Calculated properties

crystal & symmetry & case & functional & remark & result \\
\hline
gas-phase DI channel e⁻ + CoClBr$_{2}$ → 2e⁻ + CoBr$_{2}$⁺ + Cl & - & - & B2GP-PLYP-D3(BJ)//ωB97X-D3(BJ) & not checked against measurements; a ground state's spin is unsure & thermochemical threshold energy at 0 K 11.83 eV \\
C-doped Σ3(110) twist grain boundary in bcc molybdenum & - & most stable interstitial site, one solute atom per 0.84 nm² & r²SCAN & this method missed its lab check & segregation energy from an interstitial site in bulk Mo (negative if bound) -1.27 eV \\
the reaction SiF2I* → SiF2* + I* on Si-terminated NiSi2(111) & - & - & RPBE//rev-vdW-DF2 & - & activation barrier from the adsorbed reactant 0.80 eV \\
bare Co(0001) substrate & - & ordered monolayer of the phosphonic acid C11H25O3P (R-PO(OH)2 → RPO3H* + ½ H2, R = undecyl), 3.17 molecules per nm², 1 per cell & rev-vdW-DF2 & not checked against measurements; uncertain by about 0.2 μB & change in the ferromagnetic slab's spin moment on coating 0.1 μB per molecule \\
gas-phase reaction Mo(CO)5 + Si(NH2)(OSiH3)3 → MoH(NHSi(OSiH3)3)(CO)5 & - & second reactant: a molecular model of an amino group on oxide; surface modeled: silicon oxynitride & transition-state theory with Eckart tunneling on ωB97M-V//ωB97X-D3(BJ) & not checked against measurements; the pair has a much lower bound form, so the molecule may stay on the site instead & log10 of the reaction probability per collision (100 °C, high-pressure limit) -16.9; log10 of the reaction probability per collision (200 °C, high-pressure limit) -14.8; log10 of the reaction probability per collision (300 °C, high-pressure limit) -13.4; log10 of the reaction probability per collision (400 °C, high-pressure limit) -12.4 \\
HfZrO4 & Pc & Ga on Hf's site next to interstitial H, polar orthorhombic phase, Hf and Zr in alternate (001) planes, charge -2, C1 symmetry, local vibrational mode: the highest of 3 & RPBE at r2SCAN's lattice & the structure may be metastable in r2SCAN & harmonic wavenumber 1518 cm-1 \\
amorphous HfO2 with 6.7 OH per nm² & - & reaction [C4H4N]* + HfCl4 → Cl* + [C4H4N]HfCl3 at a full inhibitor layer of pyrrole (bound by pyrrole + OH* → C4H4N* + H2O; 3.3 per nm²), less one molecule per cell,, 1.19 nm² cell, gas at 10 Pa & transition-state theory on rev-vdW-DF2//r2SCAN+rVV10 & not checked against measurements; from a constrained structure, not a true saddle; one patch of a glass that a learned potential made; the products lie above the transition state; with estimated vibrations & Arrhenius activation energy of the reaction from the adsorbed state (250 °C) 1.22 eV; log10 of the rate constant of the reaction from the adsorbed state in s⁻¹ (250 °C) 1.4; log10 of the reaction probability per collision (250 °C) 0.0 \\
bare Ru(0001) & - & reaction SiMe2(tBu)(NMe2) → SiMe2(tBu)* + NMe2* (SiMe2(tBu)(NMe2) = (tert-butyl)(dimethylamino)dimethylsilane), 1.01 nm² cell & RPBE//r2SCAN+rVV10 & r2SCAN+rVV10 missed its lab check on barriers; a lower path may exist; crowded by its periodic images & activation barrier (from the adsorbed state) 1.85 eV; transition-state energy (relative to the separated reactants) 2.81 eV \\
gas-phase dissociative electron attachment e⁻ + SeH(OiPr) → SeH + OiPr⁻ & - & - & CCSD(T)//ωB97X-D3(BJ) & not checked against measurements & thermochemical threshold energy at 0 K 0.45 eV \\
a-Si$_{3}$N$_{4}$ slab terminated by NH$_{2}$ (4.3 nm⁻²) and NH (4.3 nm⁻²) & - & reaction Ru(tmm)(CO)3 → Ru(tmm)(CO)2* + CO (Ru(tmm)(CO)3 = tricarbonyl(trimethylenemethane)ruthenium) at a full inhibitor layer of 1,2,4-triazole (bound by triazole + NH2* → C2H2N3* + NH3; 3.4 per nm²), less one molecule per cell,, 1.16 nm² cell & rev-vdW-DF2//r2SCAN+rVV10 & not checked against measurements; its edge-sharing tetrahedra may be unusually reactive; one patch of a glass that a learned potential made; the slab has a lower form & transition-state energy (relative to the separated reactants) 1.34 eV; activation barrier (from the adsorbed state) 2.03 eV; shift of the transition-state energy by the inhibitor (inhibited less uninhibited surface, each at its best site) 0.35 eV; reaction energy (from the separated reactants to the adsorbed products) 0.68 eV; reaction energy (from the separated reactants to the separated products) 0.89 eV \\
Pca2₁ Hf$_{0.5}$Zr$_{0.5}$O$_{2}$ with 18.8% Sb on cation sites, compensated by vacancies on 4.69% of O sites & - & stress-free, one quasi-random Hf13Zr13Sb6O61 cell & r2SCAN+rVV10 & - & effective coordination number of O 3.2; mean bond length of O 2.128 Å \\
amorphous In-Ga-Zn-O (In:Ga:Zn = 1:3:2) & - & O atom (bonded to 1 In, 1 Ga and 1 Zn; 3.02 Å from the defect) at an O vacancy (charge 0; the missing O was bonded to 1 In, 1 Ga and 2 Zn; nearest metals Ga at 1.4 Å, Zn at 1.4 Å, In at 2.5 Å, Zn at 2.7 Å and Zn at 3.4 Å) & LAK on r2SCAN geometries & such values missed their lab check; a learned potential made the glass & quadrupole coupling C_Q of ¹⁷O 4.74 MHz \\
Ge & - & P at an interstitial site (P$_{\mathrm{i}}$) & r²SCAN & - & Bader charge of the P atom (defect charge +1) -0.60 e; Bader charge of the P atom (defect charge 0) -0.60 e; Bader charge of the P atom (defect charge -1) -0.76 e \\
CuAl$_{2}$ & I4/mcm, No. 140 & unsupported (101) film with a thickness of 0.75 nm, made, 12 atomic layers, both faces Al-terminated and cut 0.34 Å above the next Cu layer, 300 K, current along [1-1-1] & PBEsol on rescaled r2SCAN geometries & not checked against measurements & ballistic conductance per width 6.46 G₀/nm; ballistic conductance per cross-sectional area 0.667 ×10¹⁵ S/m²; ratio to the bulk's ballistic conductance per area 0.679; ratio to the bulk's conductivity (at the same constant relaxation time) 0.494 \\
clean tungsten (110) surface & - & reaction MoOCl4 → MoOCl3* + Cl* at a full inhibitor layer of 3-hexyne (bound by hexyne → C6H9* + ½ H2; 3.4 per nm²), less one molecule per cell,, 1.48 nm² cell & optB88-vdW//r2SCAN+rVV10 & not checked against measurements; from a constrained structure, not a true saddle & transition-state energy (relative to the separated reactants) -4.80 eV \\
gaseous ZrCpCl2⁺ & - & singlet, cation of: dichloro(cyclopentadienyl)zirconium & ωB97X-D3(BJ) & - & shortest Zr-C distance (center to ligand) 2.417 Å; longest Zr-C distance (center to ligand) 2.454 Å; Zr-Cl distance (center to ligand) 2.295 Å; Cl-Zr-Cl angle 116 degrees; Cl-Zr-Cp angle 119 degrees \\
bixbyite In$_{2}$O$_{3}$ & Ia$\bar{3}$, No. 206 & oxygen divacancy (V$_{\mathrm{O}}$–V$_{\mathrm{O}}$), net spin 1 μB at charge +3 and 0 μB at charge +2, in a metastable form at charge +3 & r²SCAN & one charge is never the lowest (negative U); the pair isn't bound at some charges; this method missed its lab check & transition level above valence band (+3/+2) 0.52 eV; transition level below conduction band (+3/+2) 1.15 eV \\
gas-phase reaction ZnEt2 → ZnHEt + C2H4 & - & - & transition-state theory on ωB97M(2)//PBE0-D3(BJ) & not checked against measurements & log10 of the high-pressure rate constant in s⁻¹ (200 °C) -8.8; log10 of the high-pressure rate constant in s⁻¹ (300 °C) -5.1; log10 of the high-pressure rate constant in s⁻¹ (400 °C) -2.4 \\
Zr-doped 180° (100) domain wall (Zr on the Hf site) in the polar orthorhombic Pca2_1 phase of HfO$_{2}$ & - & with the tetragonal pattern kept and the polar layers in register, charge 0, defect at (0.5, 0, 0.5) of the non-polar parent's cell, one defect per 51 Å² of wall & r2SCAN+rVV10 & - & shortest bond of Zr (at its best place at the wall) 2.03 Å; Bader charge of Zr (at its best place at the wall) 2.69 e; shortest bond of Zr (in its preferred domain) 2.03 Å; Bader charge of Zr (in its preferred domain) 2.69 e \\
gas-phase reaction Al(CH3CH(CH2)CH3)2Cl → AlH(CH3CH(CH2)CH3)Cl + CH3C(CH2)CH3 & - & - & r2SCAN+rVV10//PBE0-D3(BJ) & the same calculation in ωB97M-V missed its lab check & reaction enthalpy at 298 K 112.7 kJ/mol \\
GaMe3 adsorbed on Si(111), with one CH3 on each top Si atom & - & coverage 0.87 per nm², intact & HSE06-D3//r2SCAN+rVV10 & not checked against measurements & adsorption energy (negative if bound) -0.46 eV \\
trivalent germanium center (three Ge-Ge back bonds) plus added chlorine near the (001) Ge/HfO$_{2}$ boundary & - & 0.6 Å into the Ge from interface 2, the lower (001) face of Ge against HfO2 & HISS & one site in one model; the site was built around H, so may be tight; a lower structure may be missing; the passivant also bonds to other atoms; includes a wider rearrangement of the stack; not checked against measurements & binding energy (positive if bound) relative to a free Cl atom (charge 0 before and after) 3.68 eV; binding energy (positive if bound) relative to a free Cl atom (Fermi level at the VBM of Ge) 3.68 eV; binding energy (positive if bound) relative to a free Cl atom (Fermi level at mid-gap of Ge) 3.47 eV; binding energy (positive if bound) relative to a free Cl atom (Fermi level at the CBM of Ge) 3.00 eV \\
L21 YAu$_{2}$In & - & r2SCAN structure & PBEsol & - & mean Fermi velocity 9.18 ×10⁵ m/s \\
HfNi$_{4}$P$_{2}$ & P4$_{2}$/mnm, No. 136 & r2SCAN structure & r2SCAN+SOC + Boltzmann transport with a constant mean free path & the same calculation in r2SCAN missed its lab check & apparent carrier density from the size of the mean Hall coefficient at 295 K 11.1 ×10²² cm⁻³; Hall mobility at 295 K per nm of mean free path 0.456 cm²/(V s) \\